Mg2GeSiO6 in Cc, +1.2% uniaxial strain along [001] by MACE-MPA-0 (machine-learned potential) => E_strain 0.850 meV per atom, σ (uniaxial, tension positive) 2.035 GPa
CaFeNiSi2 in I-4m2, -1% biaxial strain in the (001) plane by MACE-MPA-0 (machine-learned potential) => E_strain 1.665 meV per atom, avg. in-plane stress (+ = tension) -1.738 GPa
In4Al3NAs6 in R3m, #160, (0001) plane strained biaxially by +1.5% by r²SCAN => E_strain 4.673 meV per atom, avg. in-plane stress (+ = tension) 2.086 GPa
AuIn2 in Pnma, #62, (001) plane strained biaxially by -2% by r²SCAN (remark: doubtful) => E_strain 6.310 meV per atom
InAlP2 in P-4m2, #115, +1% uniaxial strain parallel to [001] by MACE-MPA-0 (machine-learned potential) => E_strain 0.502 meV per atom, σ (uniaxial, tension positive) 0.683 GPa
Hg5S3Se2 in Cm, #8, +0.8% uniaxial strain parallel to [010] by PET-OMAD-S (machine-learned potential) => E_strain 0.229 meV per atom, σ (uniaxial, tension positive) 0.337 GPa
Ge4SeTe3 in Pmc2_1, #26, biaxially strained by +3% in the (001) plane, cell otherwise fixed by r²SCAN+rVV10 => E_strain 13.75 meV per atom, avg. in-plane stress (+ = tension) 2.617 GPa
SiO2 in P2_1/c, #14, (100) plane strained biaxially by -1.5% by PBEsol => E_strain 0.392 meV per atom, avg. in-plane stress (+ = tension) -0.440 GPa